Computed values

Experiment gives TeZn (F-43m) a band gap of 2.3 eV (300 K). When rhombohedral TeZn (R-3m, rhombohedral) is calculated with LDA, the computed band-gap energy is 0.7 eV. We ran mTASK on monoclinic CdPbSe4Sn2 (C2/m, monoclinic) and found that its computed band-gap energy is 1.0 eV. When MgAl2O4 (Imma) is calculated with DD-RSH-CAM, the computed band-gap energy is 8.9 eV. We ran HSE06+D3(BJ) on trigonal Cu3O4P (P-3m1, trigonal) and found that its computed band-gap energy is 1.9 eV. We ran MVS on tetragonal InN2Y (I41/amd, tetragonal) and found that its computed band-gap energy is 2.1 eV. We ran TPSS on tetragonal HfPd5Zn (P4/mmm, tetragonal) and found that its computed band-gap energy is 0.0 eV. We ran HSE06 on monoclinic MnNa2SSnTe3 (Cm, monoclinic) and found that its computed band-gap energy is 0.0 eV. We ran r2SCAN on orthorhombic AgAu2Cu3In3Y3 (Imm2, orthorhombic) and found that its computed band-gap energy is 0.0 eV. When monoclinic Ba2PbS4Sr (P2/m, monoclinic) (cell parameters taken from Ba2SrPbSe4) is calculated with RS-DDH+SOC, the computed band-gap energy is 3.1 eV. When tetragonal CaFe2Si2 (I4/mmm, tetragonal) (-2% axial strain in the [100] direction) is calculated with LDA, the computed band-gap energy is 0.0 eV. We ran HSE06 on monoclinic Bi2NaRbS4 (C2, monoclinic) and found that its computed band-gap energy is 2.1 eV. When tetragonal Ir2VZn (P4/mmm, tetragonal) (under biaxial strain of +2% in the (001) plane, other dimensions fixed) is calculated with OFR2, the computed band-gap energy is 0.0 eV.